| crystal | symmetry | method | remark | net spin moment [Bohr magnetons per atom] |
|---|---|---|---|---|
| Al<sub>3</sub>BN<sub>4</sub> | Cm, monoclinic | HSE | - | 0.0 |
| HfRhGa | Pnma | r2SCAN+rVV10 | - | 0.0 |
| SrGeTeO<sub>6</sub> | P312, trigonal | GGA-PBEsol | - | 0.0 |
| CdLiRbSe<sub>2</sub> | I-4m2, tetragonal | r²SCAN | - | 0.0 |
| Li<sub>6</sub>TeO<sub>6</sub> | R-3, rhombohedral | r²SCAN | - | 0.0 |
| AgAsSe2 | R-3m | r2SCAN+rVV10 | - | 0.0 |
| KSnSO<sub>4</sub>F | P-1, triclinic | r2SCAN+rVV10 | - | 0.0 |
| SnZnSm | P6<sub>3</sub>/mmc, hexagonal | r²SCAN | 4f moments left out | 0.0 |
| Ga2TiO5 | Cmcm | HSEsol | - | 0.0 |
| CuKTe | P6<sub>3</sub>/mmc, hexagonal | HSE | - | 0.0 |
| SnCdAg<sub>2</sub>Te<sub>4</sub> | I-4, tetragonal | HSEsol | - | 0.0 |
| GaTa<sub>4</sub>C<sub>3</sub> | P6<sub>3</sub>/mmc, hexagonal | r²SCAN | - | 0.0 |